Simulation summary

| Crystal | Symmetry | System | Theory | Remark | Result |
|---|---|---|---|---|---|
| Fe2Pt3Al (0 1 0) surface | No. 65 | thickness t = 17.5 Å | PET-OMat-S (machine-learned potential) | - | surface formation energy 1.8 J m-2 |
| HfW2C2 | R-3m | Si substituting for C, 1 in 14 | MACE-MPA-0 (machine-learned potential) | - | substitution energy E_sub 2.3 eV |
| ScTi2Co3 | P4/mmm | neutral Sc vacancy, 24-atom cell, from the pure elements | r²SCAN+rVV10 | doubtful | energy of formation 3.7 eV |
| V2GaC | P63/mmc | - | PET-OMat-S (machine-learned potential) | - | formation energy -0.5 eV per atom |
| cubic TiAl3 | - | Mg substituting for Ti, site fraction 1/8 | r²SCAN+SOC | - | substitution energy E_sub 1.9 eV |
| Bi2CN17 | No. 1 | dopant pair: middle | HSE06+D3(BJ) | - | calculated largest gap near E_F 1.863 eV; calculated energy gap between occupied and unoccupied states 1.863 eV; M_tot per cell 2 Bohr magnetons; largest on-site spin moment 0.389 Bohr magnetons |
| CsSnBi (10-10) surface | No. 186 | thickness t = 7.9 Å | N12 | - | work function Φ 2.8 eV |
| ZrSnTeS3 | - | P substituting for S (site 1 of 3) in a sheet, site fraction 1/18 | AM05 | doubtful | work function Φ 5.6 eV |
| CmCl3 | No. 176 | - | PBEsol+U | - | largest on-site spin moment 6.762 Bohr magnetons |
| SnSb2Te4 | No. 166 | Zn substituting for Sn, site fraction 1/4 | r²SCAN+rVV10 | - | calculated largest gap near E_F 0.318 eV; calculated energy gap between occupied and unoccupied states 0.318 eV |
| Ba5Ag | No. 123 | Pt substituting for Ag, site fraction 1/4 | hybrid DFT (HSE06) | - | substitution energy E_sub -1.0 eV |
| Ca2ZrSnPN3 | No. 6 | - | DFT (PBEsol) | - | cell volume per atom 16 A^3/atom |
| HfTiN2 (10-10) surface | No. 164 | thickness t = 6.2 Å | DFT (r2SCAN) | - | work function Φ 4.0 eV |
| Y8Si3Te4Se | No. 166 | neutral Y monovacancy (next to 3 Si and 3 Te), supercell of 32 atoms | DFT (PBEsol) | - | density of electronic states g(E) within roughly 0.4 eV on either side of the Fermi level 0.329 states/eV per atom |
| IrAsTe | No. 31 | neutral Ir-on-Te antisite, 24-atom supercell, referenced to the pure elements | PET-OMat-S (machine-learned potential) | - | energy of formation 2.5 eV |
| Ba2SrZn2Ga2 | R-3m | - | DFT (r2SCAN) | - | formation energy -0.4 eV per atom |
| Ta4MnNb5Ni2 | No. 12 | - | hybrid DFT (HSE06) | - | density of electronic states g(E) within roughly 0.4 eV on either side of the Fermi level 0.683 states/eV per atom; mixing energy relative to Ta2Nb3Ni and Ta2Mn3Ni in the R-3m structure -0.322 meV/atom |
| Ti3Pd3Ge2Si (10-10) surface | No. 189 | thickness t = 17.0 Å | r²SCAN+D3(BJ)+SOC | - | work function Φ 3.7 eV |
| SrGeP2O8 | C2/m | Sn substituting for P, 1 in 8 | r²SCAN+D3(BJ)-ATM | - | M_tot per cell 1 Bohr magnetons; largest on-site spin moment 0.706 Bohr magnetons |
| AlB2-type ZrB2 | - | Co substituting for Zr, site fraction 1/8 | r²SCAN+rVV10 | - | substitution energy E_sub 4.7 eV |
| ScIn2N3 (0 1 0) surface | No. 71 | thickness t = 7.0 Å | DFT (PBEsol) | - | IP 4.2 eV |
| Ca2Pd3Zn | R-3m | Sr substituting for Ca, 1 in 8 | vdW-DF3-opt1 | doubtful: it includes the strain energy of another functional's geometry | substitution energy E_sub 0.3 eV |
| In4NP3 | - | film with its surfaces parallel to the (11-20) planes, t ≈ 10 Å, outermost P atoms replaced with Sb | hybrid DFT (HSE06) | - | electron affinity (EA) 4.0 eV |
| BiF3 (1 0 0) surface | No. 62 | thickness t = 6.5 Å | DFT (PBEsol) | - | electron affinity (EA) 3.1 eV |